Calculated properties

The O atom (of those within 4 Å) whose 1s level changes most at an O vacancy (charge 0) in amorphous 5:1:6 indium-gallium-zinc oxide was studied in r2SCAN with half a core hole (remark: such values missed their lab check; a learned potential made the glass; some sites may ionize in a larger cell; some sites include a lasting rearrangement of the glass), where its center of gravity of the O K-edge absorption spectrum between 528 and 548 eV (broadened by 1 eV, calibrated against the measured peak of ZnO, highest of 15 sites) equals 538.96 eV, its dispersion (1 s.d.) of oxygen K-edge X-ray absorption centroids across 15 sites equals 0.28 eV, its O K-edge XAS onset shift vs. the same atom without the defect (mean of 15 sites) equals -0.22 eV, its O K-edge XANES onset shift vs. the same atom without the defect (min of 15 sites) equals -0.60 eV, its change in onset energy of an atom's O K-edge absorption on introducing the defect, highest of 15 sites equals 0.53 eV and its standard deviation (1σ) of the O K-edge absorption onset shift over 15 sites equals 0.34 eV.

Within r2SCAN with a full core hole, the O atom (of those within 4 Å) whose 1s level changes most at an O vacancy (charge 0) in reduced-density amorphous InGaZnO$_{4}$ (ρ = 5.24 g cm⁻³) (remark: such values missed their lab check; a learned potential made the glass; some sites include a lasting rearrangement of the glass) is found to have a normalized first moment of the O K-edge absorption spectrum over 528–548 eV (1 eV broadening, calibrated to the measured ZnO peak, 17-site average) of 538.52 eV, an O K-edge absorption centroid (528–548 eV, 1 eV broadening, calibrated to the measured ZnO peak, minimum over 17 sites) of 538.11 eV, a center of gravity of the O K-edge absorption spectrum between 528 and 548 eV (broadened by 1 eV, calibrated against the measured peak of ZnO, highest of 17 sites) of 538.81 eV, a dispersion (1 s.d.) of oxygen K-edge X-ray absorption centroids across 17 sites of 0.23 eV, a centroid of the O K-edge X-ray absorption spectrum from 528 to 548 eV, broadened by 1 eV, aligned to the experimental peak of ZnO and averaged over the 4 O sites coordinated by 1 In and 2 Ga of 538.57 eV and a center of gravity of the O K-edge absorption from 528 to 548 eV (mean of the 3 sites coordinated to 1 In, 1 Ga and 1 Zn, with 1 eV broadening, energy scale calibrated to the measured ZnO peak) of 538.47 eV.